First-principles data

PBEsol on HSE06 geometries run on bixbyite indium sesquioxide in Ia3̄, no. 206, Mg_In-Al_In complex, charge 0, spin 1/2, on the In site with 6 O at a mean 2.18 Å and the In site with 6 O at a mean 2.19 Å, about C1 symmetry, nucleus: In with 6 O at 2.10 to 2.28 Å, 4.67 Å from the atom with the most spin (remark: a lower, rearranged state exists) finished: ¹¹⁵In nuclear quadrupole coupling constant = -168 MHz, Voronoi spin population of the atom = 0.003 electrons